{"compound": "SbS24I3", "space_group": "R3m", "method": "r2SCAN+rVV10 shifted to the HSE06 gap", "photon energy hν at the 1 per micron onset of direct absorption [eV]": 3.29, "calculated offset of the absorption onset above the band gap [eV]": 0.08, "photon energy hν at the 10 per micron onset of direct absorption [eV]": 3.74, "α_direct at λ = 589 nm [per μm]": 0.00, "limiting efficiency of a 0.5-micrometre-thick solar cell based on the direct absorption spectrum [%]": 1.9}
{"compound": "Zn4Ta2O9", "space_group": "Pbcn", "method": "r2SCAN shifted to the HSE06 gap", "photon energy hν at the 1 per micron onset of direct absorption [eV]": 5.65, "calculated offset of the absorption onset above the band gap [eV]": 0.61, "photon energy hν at the 10 per micron onset of direct absorption [eV]": 5.89, "α_direct at λ = 589 nm [per μm]": 0.00, "limiting efficiency of a 0.5-micrometre-thick solar cell based on the direct absorption spectrum [%]": 0.0}
{"compound": "NaCa2PuBr8", "space_group": "P2/m", "method": "r2SCAN+rVV10 shifted to the HSE06 gap", "photon energy hν at the 1 per micron onset of direct absorption [eV]": 4.74, "calculated offset of the absorption onset above the band gap [eV]": 1.36, "photon energy hν at the 10 per micron onset of direct absorption [eV]": 5.86, "α_direct at λ = 589 nm [per μm]": 0.00, "limiting efficiency of a 0.5-micrometre-thick solar cell based on the direct absorption spectrum [%]": 0.1}
{"compound": "TlScIn2Br6", "space_group": "R-3", "method": "r2SCAN+rVV10 shifted to the HSE06 gap", "photon energy hν at the 1 per micron onset of direct absorption [eV]": 3.31, "calculated offset of the absorption onset above the band gap [eV]": 0.07, "photon energy hν at the 10 per micron onset of direct absorption [eV]": 3.53, "α_direct at λ = 589 nm [per μm]": 0.00, "limiting efficiency of a 0.5-micrometre-thick solar cell based on the direct absorption spectrum [%]": 2.2}